1. Hf₂NiRu (P4/mmm), biaxial ε∥ = -1%, (001) plane: GGA-PBE (remark: doubtful: the k-mesh, or the interpolation on it, may be too coarse) density of electronic states g(E) within roughly 0.2 eV on either side of the Fermi level 0.701 states/eV per atom
2. AlO₆Sb₂Ti (Pmm2), at 7.5 GPa: r²SCAN density of electronic states g(E) within roughly 0.2 eV on either side of the Fermi level 0.152 states/eV per atom, electron spin polarization in an energy window around EF 58.16 %, max. atomic spin moment ms 0.570 Bohr magnetons
3. AuO₂Sb (R3̄m): GGA-PBE density of electronic states g(E) within roughly 0.2 eV on either side of the Fermi level 0.574 states/eV per atom, mean Fermi velocity ⟨vF⟩ 3.506 10⁵ m/s
4. GeSe₄Sn (P3̄m1): optB86b-vdW (remark: doubtful) density of electronic states g(E) within roughly 0.2 eV on either side of the Fermi level 0.236 states/eV per atom
5. In₂S₂Se (P3̄m1): PBE+D3(BJ) density of electronic states g(E) within roughly 0.2 eV on either side of the Fermi level 0.368 states/eV per atom
6. HfN₂W (P4/mmm): r²SCAN density of electronic states g(E) within roughly 0.2 eV on either side of the Fermi level 0.492 states/eV per atom, mean Fermi velocity ⟨vF⟩ 6.113 10⁵ m/s
7. A15 GaMo₃ (Pm3̄n): revPBE density of electronic states g(E) within roughly 0.2 eV on either side of the Fermi level 0.450 states/eV per atom
8. Al₂CoNb (P4/mmm): GGA-PBE density of electronic states g(E) within roughly 0.2 eV on either side of the Fermi level 0.771 states/eV per atom, mean Fermi velocity ⟨vF⟩ 3.594 10⁵ m/s
9. B2 LuIr (Pm-3m): r²SCAN (remark: doubtful) density of electronic states g(E) within roughly 0.2 eV on either side of the Fermi level 0.163 states/eV per atom, mean Fermi velocity ⟨vF⟩ 2.290 10⁵ m/s
10. delta-Al₃Ni₂: WC density of electronic states g(E) within roughly 0.2 eV on either side of the Fermi level 0.269 states/eV per atom
11. Cd4Se3S (Pm-3m), -1% biaxial strain in the (001) plane: rSCAN (remark: doubtful) density of electronic states g(E) within roughly 0.2 eV on either side of the Fermi level 0.043 states/eV per atom
12. MoS₄Ti (P2/m): DFT-LDA density of electronic states g(E) within roughly 0.2 eV on either side of the Fermi level 0.546 states/eV per atom